Tl2PBi in I-42d; r2SCAN+D3(BJ); density of states within about 0.4 eV of the Fermi level: 0.141 states/eV per atom
intermetallic TiRhCu2 in I4/mmm, #139; r2SCAN+rVV10; volume: 13 Å³ per atom
Hf4PtS6Se4 in P3m1, #156; PET-MAD-S 1.6+D3(BJ) (machine-learned potential); bulk modulus: 37 GPa
intermetallic Nb8Ta3W in C2/m, #12; SevenNet-l3i5 (machine-learned potential); transverse speed of sound in a polycrystal: 1.389 km/s; elastic Debye temperature: 178.9 K
indium aluminum antimonide (InAl3Sb4) in P3m1, #156; DSH; theoretical smallest direct gap: 1.224 eV
intermetallic SrMgAg2Zn2 in P-3m1, #164; GGA-PBEsol; lowest optical phonon at the zone centre (negative if imaginary): 63.33 cm⁻¹; resistivity from phonons at 300 K (in the basal plane): 7.726 μΩ cm; resistivity from phonons at 300 K (along c): 26.48 μΩ cm; electron-phonon coupling constant λ: 0.347; electrons' mean free path at 300 K: 12.40 nm
Nb4N2PAs in P-6m2; GGA-PBEsol (remark: doubtful); formation energy: -1.0 eV per atom
B12SiC in R3m; vdW-DF-C09; volume: 8 Å³ per atom
intermetallic SrMgNiGa in R3m, #160; DFT-LDA; formation energy: -0.2 eV per atom
strontium palladium hydride (SrPdH4) in Immm, #71, [001]–[100] shear strain: +1.5%; HSE; theoretical smallest direct gap: 3.290 eV; energy relative to the unstrained cell: 0.070 meV/atom; shear stress: 0.121 GPa
barium aluminum arsenide (BaAl2As2) in R-3m, #166; GGA-PBEsol; density of states within about 0.2 eV of the Fermi level: 0.099 states/eV per atom
scandium nickel arsenide (Sc2NiAs) in Amm2, #38, biaxially strained by -3% in the (001) plane, cell otherwise fixed; SCAN+rVV10; density of states within about 0.2 eV of the Fermi level: 0.522 states/eV per atom; mean Fermi velocity: 3.140 10⁵ m/s; energy relative to the unstrained cell: 32.50 meV/atom; mean in-plane stress, positive in tension: -9.353 GPa